Calculated properties

* TaTi (Cmmm), (010)-oriented surface, t_film = 8.0 Å: HSE work function 3.20 eV
* ZrSc3 (P-6m2), (11-20)-oriented surface, t_film = 9.8 Å: HISS work function 3.26 eV
* TaNb2Mo3 (Amm2), (010) surface, 9.6 Å film: GGA-PBEsol work function 3.94 eV
* Sc3AsS2 (P-3m1), (10-10)-oriented surface, t_film = 12.9 Å: r²SCAN work function 3.61 eV
* CuAg7 (Cmmm), (100)-oriented surface, t_film = 19.4 Å: LDA work function 4.73 eV
* W5Mo (C2/m), (100) surface, 14.2 Å film: GGA-PBEsol (remark: doubtful: this method may have relaxed the cell to another structure than the given one) work function 4.25 eV
* In4HgTe3 (P2/c), (010) surface, 8.7 Å film: GGA-PBEsol work function 4.60 eV
* Al2NiNb (P4/mmm), (110)-oriented surface, t_film = 10.1 Å: r2SCAN-L work function 4.31 eV
* AgAuZr2 (P4/mmm), (110)-oriented surface, t_film = 8.6 Å: GGA-PBEsol work function 3.81 eV
* Ga2RuCa (Pnma), (100)-oriented surface, t_film = 11.0 Å: HSE (remark: doubtful) work function 4.11 eV
* MnBiSe2Br, (001) film, about 13 Å thick: GGA-PBEsol (remark: not the ground state) work function 3.95 eV
* Zr3O, slab model of the (11-20) surface, ~11 Å thick, outermost Zr replaced by Ti: r²SCAN (remark: doubtful) work function 3.26 eV
* CuSr2 (I4/mcm), (101)-oriented surface, t_film = 12.9 Å: mBEEF work function 2.56 eV
* ReSnS4 (Pmma), two-dimensional crystal, 1-layer-thick film: rev-vdW-DF2 work function 3.57 eV
* Cu5Ag (Amm2), (110)-oriented surface, t_film = 4.4 Å: GGA-PBEsol work function 4.39 eV
* Cu3AgCo3 (R3m), (11-20)-oriented surface, t_film = 6.4 Å: MS-PBEl work function 4.23 eV
* PdSrBa2 (Immm), (010)-oriented surface, t_film = 9.1 Å: GGA-PBEsol work function 2.35 eV
* InCuAg2Se4 (I-42m), (100)-oriented surface, t_film = 14.2 Å: optB88-vdW work function 5.64 eV
* KRhF6 (R-3m), (11-20) surface, 11.3 Å film: TASK work function 7.86 eV
* Al2MoTi (Imm2), (010)-oriented surface, t_film = 12.6 Å: HSEsol work function 4.32 eV
* Sr4Mg3Zn2, (110) film, about 8 Å thick (on the ordered crystal's own axes), with Ga for the outermost Zn: GGA-PBEsol work function 2.78 eV
* Heusler Pd2MgSb, (110)-oriented surface, t_film = 9.1 Å: r2SCAN+SOC work function 4.28 eV
* Al3PdCo2 (P4/mmm), (110)-oriented surface, t_film = 4.0 Å: r2SCAN+rVV10 work function 4.86 eV
* ZnNi2Co (P4/mmm), (110)-oriented surface, t_film = 3.6 Å: optPBE-vdW work function 4.81 eV
* FeAlGe (P4/nmm), (001) surface, 10.9 Å film: mTASK work function 3.48 eV
* Ni3Rh (Pm-3m), (111)-oriented surface, t_film = 8.2 Å: r2SCAN+rVV10 (remark: doubtful) work function 5.01 eV
* RhIrLa2B2N2 (P-4m2), (001)-oriented surface, t_film = 7.5 Å: r²SCAN work function 1.85 eV
* IrRbTe2 (R-3m), (11-20)-oriented surface, t_film = 6.2 Å: LDA work function 3.41 eV
* Mo4Nb (Fmmm), (010)-oriented surface, t_film = 9.0 Å: GGA-PBEsol work function 4.59 eV
* Ga2Mg (P63/mmc), (0001)-oriented surface, t_film = 6.8 Å: optB86b-vdW (remark: doubtful: the cells may differ in a second way, such as a distortion that only some of them made, so their differences needn't come from the stated change) work function 3.86 eV
* YNiGe2 (Cmcm), (100) surface, 10.1 Å film: r2SCAN+rVV10 work function 4.20 eV
* HfTa3C2As2 (P3m1), (11-20) surface, 8.3 Å film: r2SCAN+SOC work function 4.17 eV